Calculated properties

- amorphous In-Ga-Zn-O (In:Ga:Zn = 10:1:1), O atom (bonded to 2 In and 1 Ga; 3.31 Å from the defect) at an O vacancy holding one H (charge -1; as H on metal; the missing O was bonded to 4 In; nearest metals In at 2.0 Å, In at 2.0 Å, In at 2.5 Å, In at 2.5 Å and Zn at 3.4 Å): HSE06 on r²SCAN geometries (remark: such values missed their lab check; a learned potential made the glass; it may ionize in a larger cell; metals trap two of the electrons, and in HSE06 such forms are almost never as stable as charge +1) nuclear quadrupole coupling constant C_Q of ¹⁷O 3.65 MHz
- In dangling bond (backed by two P and one O) with Si in place of the In near the interface of HfO2 on In-terminated InP(001), in InP, 1.0 Å from the lower cation-terminated InP(001)/HfO2 interface (no. 2): HISS (remark: one site in one model; shallow levels aren't counted) charge state stable throughout the band gap of InP 2 e
- Y (yttrium) (P63/mmc, No. 194), mode I cleavage on (0001), interlayer spacing 2.85 Å at the cleavage plane: DFT (r2SCAN) (remark: a lower, probably false magnetic state was set aside) cohesive stress at a rigid separation of 1.15 Å 8.34 GPa, cohesive stress at a rigid separation of 1.4 Å 8.07 GPa, cohesive stress at a rigid separation of 1.9 Å 6.72 GPa, cohesive stress at a rigid separation of 2.6 Å 4.58 GPa, cohesive stress at a rigid separation of 3.6 Å 2.14 GPa
- θ-TaN(0001), with a full layer of NH in the places of the next N, Cl atom (in Cl3Ta; bonded to Ta; accepting an H bond from N; Cl-Ta 2.39 Å; one of 2 alike) of the adsorbed product of the step N-TaCl4* + H → N-TaCl3* + HCl (earlier: TaCl5 binds at N-H and loses Cl as HCl), surface coverage 1.12 nm⁻²: RPBE ΔSCF on r²SCAN+rVV10 geometries (remark: its lab check passed, but had no case like this; an idealized termination; the program warned about the relaxation's electronic state; the slab is probably too thin, so it may be 0.4 eV off; the product may have lower forms) E_B(Cl 2p3/2) (E_F = 0, calibrated to one experimental line) 198.02 eV
- low-cristobalite SiO2(101) carrying 4.9 single (Q³) SiOH groups per 100 Å², reaction O-AlCl(OH)* + H2O → O-Al(OH)2* + HCl (co-reactant's ligand exchange; following O-H* + AlCl3 → O-AlCl2* + HCl and then O-AlCl2* + H2O → O-AlCl(OH)* + HCl; the grafted Al is bonded to one O and one OH of the surface), cell area 1.63 nm²: transition-state theory on HSE06-D3(BJ)//r²SCAN+rVV10 (remark: r2SCAN+rVV10 missed its lab check on barriers; a higher saddle may lie on the way; the products lie above the transition state) log10 reaction rate (s⁻¹ per free site, from the gas, 1 Torr, 200 °C) 0.4, log10 reaction rate (s⁻¹ per free site, from the gas, 1 Torr, 300 °C) 0.6, log10 reaction rate (s⁻¹ per free site, from the gas, 1 Torr, 400 °C) 0.8, log10 of the rate constant (s⁻¹) for reaction from the adsorbed state at 100 °C -0.9, log10 of the rate constant (s⁻¹) for reaction from the adsorbed state at 200 °C 1.9, log10 of the rate constant (s⁻¹) for reaction from the adsorbed state at 300 °C 3.8
- Al diffusion along the (10-12)[1-210] symmetric tilt grain boundary in hcp Ru: DFT (r2SCAN) (remark: this method missed its lab check; may depend on the cell's width) diffusion barrier of the Al interstitial or interstitialcy along [10-1-1] 1.59 eV
- atomic B on the Si-terminated C49-TiSi2(021) surface, axes a < c < b, 1.2 B atoms/nm², most stable site: rev-vdW-DF2 (remark: the real surface would probably be partly covered by its own adatoms) B height above the topmost atoms of the clean surface 0.24 Å, shortest B–Si distance 1.88 Å, shortest B–Ti distance 2.33 Å, B Bader charge -1.66 e
- amorphous In-Ga-Zn-O (In:Ga:Zn = 3:2:1), Ga atom (bonded to 4 O; 2.48 Å from the defect) at interstitial H (charge -1; as a hydroxyl; nearest metals Ga at 2.5 Å, Ga at 2.6 Å, Ga at 2.6 Å, In at 2.8 Å and In at 2.8 Å): LAK on r²SCAN geometries (remark: such values missed their lab check; a learned potential made the glass; it may ionize in a larger cell; metals trap two of the electrons, and in HSE06 such forms are almost never as stable as charge +1; includes a lasting rearrangement of the glass; the sign means little, as η is near 1) ⁷¹Ga quadrupole coupling constant (C_Q) -7.7 MHz
- H-Ge(111) surface with each top Ge atom singly terminated, etch step (*Ge)SiCl3 + H2O(g) → *GeH + SiCl3(OH)(g) (H2O breaking the last Si-Ge back bond), cell area 1.25 nm²: transition-state theory on rev-vdW-DF2//r²SCAN+rVV10 (remark: r2SCAN+rVV10 missed its lab check on barriers) log10 reaction rate (s⁻¹ per free site, from gas, 1 Torr, 25 °C) -20.0, log10 reaction rate (s⁻¹ per free site, from gas, 1 Torr, 250 °C) -10.5, log10 reaction rate (s⁻¹ per free site, from gas, 1 Torr, 600 °C) -5.4, log10 of the rate constant in s⁻¹ for reaction from the adsorbed state at 25 °C -14.3, log10 of the rate constant in s⁻¹ for reaction from the adsorbed state at 250 °C -4.0
- an extra Br atom in amorphous TiSi, mean over cells, at the highest saddle of the easiest endless path: DFT (r2SCAN) (remark: a learned potential made the glass) d_NN of Br 2.42 Å, N_c of Br 6.3
- the aqueous conversion of [HgBr(H2O)4]⁺ (distorted square pyramidal, singlet) to [HgBr(H2O)2]⁺ (T-shaped, singlet), balanced by liquid water: PBE0-D3(BJ)/SMD//B3LYP-D4 with no outer waters (remark: not checked against measurements) standard Gibbs free energy change at 25 °C -0.4 kJ/mol
- C (carbon) (Fd-3m, No. 227), nearest-neighbor C_i–As_C pair, charge +2, C1 but nearly Cs symmetry, local vibrational mode: the 3rd highest of 3 found about its light atoms, mostly of atoms other than the defect's C: DFT (r2SCAN) vibrational frequency in the harmonic approximation 1458 cm^-1
- (2×1) Si(100) with one hydrogen atom chemisorbed on each atom of the surface dimers, etch step (*Si)2(*SiH)SiH + H(g) → (*Si)(*SiH)SiH2 + *Si• (H• breaking the Si-Si back bond; biaxially strained by +2%), cell area 1.23 nm²: HSE06-D3(BJ)//r²SCAN+rVV10 with a ωB97M-V cluster correction (remark: not checked against measurements) reaction energy from separated reactants to product -1.04 eV
- monoclinic hafnium(IV) oxide (P21/c, No. 14), nearest-neighbor Lu_Hf–In_Hf pair, spin state with total moment 1 μB for defect charge -1 and 0 μB for defect charge -2, metastable form of the defect at charge -1: DD-r²SCAN (remark: one charge is never the lowest (negative U); the pair isn't bound at some charges; the host also self-traps holes; such values missed their lab check) E_abs for hole photoemission to the valence band from q = -1 (vertical) 2.55 eV
- fluorinated α-Al2O3 (0001) surface with an F coverage of 10.2 nm⁻², ligand transfer F* + SiHCl(CH3)2 → H* + SiFCl(CH3)2, which hands H to a top Al atom (originally bonded to 2 O and 2 F), 1.37 nm² supercell: transition-state theory on RPBE//r²SCAN+rVV10 (remark: r2SCAN+rVV10 missed its lab check on barriers; the starting site has a lower form) log10 of the rate per empty site in s⁻¹ for gas-phase reactant at 1 Torr crossing the barrier at 150 °C -12.8, log10 of the rate per empty site in s⁻¹ for gas-phase reactant at 1 Torr crossing the barrier at 250 °C -10.3, log10 of the rate per empty site in s⁻¹ for gas-phase reactant at 1 Torr crossing the barrier at 350 °C -8.7
- reaction Al(C2H5)2(Cp)* → Al(C2H5)(Cp)* + C2H5* on Al-terminated RuAl(100): r²SCAN+rVV10//rev-vdW-DF2 (remark: the same calculation in rev-vdW-DF2 missed its lab check; an adsorbate's ring lies on the surface, and has nearly left its metal) E_a from the adsorbed reactant 0.84 eV